| compound | system | method | remark | result |
|---|---|---|---|---|
| Si(001)-(2×1):H surface, apart from the reacting sites | reaction SiH2Cl2(g) → SiHCl2* + H* (dissociative adsorption) at the two atoms of one dimer (bare Si and bare Si), lateral cell area of 2.36 nm² | transition-state theory on HSE06-D3(BJ)//r2SCAN+rVV10 with a CCSD(T) cluster correction | r2SCAN+rVV10 missed its lab check on barriers | log10 of the reaction rate per free site in s⁻¹ from the gas at 1 Torr and 400 °C 1.5; log10 of the reaction rate per free site in s⁻¹ from the gas at 1 Torr and 600 °C 1.5; log10 of the reaction rate per free site in s⁻¹ from the gas at 1 Torr and 800 °C 1.5; log10 of the reaction rate per free site in s⁻¹ from the gas at 1 Torr and 1000 °C 1.6; common logarithm of the rate constant in s⁻¹ for the adsorbed reactant to cross the barrier at 400 °C 10.6; common logarithm of the rate constant in s⁻¹ for the adsorbed reactant to cross the barrier at 600 °C 11.0 |
| hydroxylated (0001) surface of α-quartz SiO2 with 9.7 geminal Si-OH groups per nm² | etch step (*O)SiF3 + MeOH(g) → *OH + SiF3(OCH3)(g) (MeOH breaking the last Si-O back bond; once the site has reacted with 1 HF), 1.44 nm² slab model | transition-state theory on r2SCAN+rVV10 | this method missed its lab check on barriers | log10 of the reaction rate per free site in s⁻¹ from the gas phase at 1 Torr and 25 °C -7.9; log10 of the reaction rate per free site in s⁻¹ from the gas phase at 1 Torr and 250 °C -4.3; log10 of the reaction rate per free site in s⁻¹ from the gas phase at 1 Torr and 600 °C -2.2; log10 of the rate constant in s⁻¹ for passage from the adsorbed state through the TS at 25 °C -5.4; log10 of the rate constant in s⁻¹ for passage from the adsorbed state through the TS at 250 °C 2.8; log10 of the rate constant in s⁻¹ for passage from the adsorbed state through the TS at 600 °C 7.2 |
| Si(001)-(2×1):H surface, apart from the reacting sites | reaction GeCl4(g) → GeCl3* + Cl* (dissociative adsorption) at the two atoms of one dimer (bare Ge and bare Ge), lateral cell area of 2.36 nm² | transition-state theory on RPBE//r2SCAN+rVV10 | r2SCAN+rVV10 missed its lab check on barriers | log10 of the reaction rate per free site in s⁻¹ from the gas at 1 Torr and 400 °C -2.6; log10 of the reaction rate per free site in s⁻¹ from the gas at 1 Torr and 600 °C -1.6; log10 of the reaction rate per free site in s⁻¹ from the gas at 1 Torr and 800 °C -0.9; log10 of the reaction rate per free site in s⁻¹ from the gas at 1 Torr and 1000 °C -0.4 |